First-principles data

otherwise H-covered Si(001)-2×1 with rebonded SB steps, reaction GeH3* + H* → GeH2* + H2(g) (elimination from an adsorbed fragment; the group's H leaves with the other site's H, and its Ge atom bonds to that site) at two neighbouring rebonded atoms at a step's foot (Si-GeH3 and Si-H), 4.73 nm² cell by HSE06-D3(BJ)//r2SCAN+rVV10 with a CCSD(T) cluster correction (remark: not checked against measurements) → activation barrier 3.07 eV, reverse barrier (from the adsorbed products) 1.96 eV